Calculated properties

a learned potential run on CsTi4Ge2Si2Te4 (Cmm2), pair: Ge Si finished: cost of the cheapest exchange of two atoms by a learned potential, in cells that it relaxed and DFT didn't = -0.04 eV, height of the lowest other order in the smallest cells, or in any if it lies clearly below the crystal, by a learned potential, in cells that it relaxed and DFT didn't = 0.0 meV per atom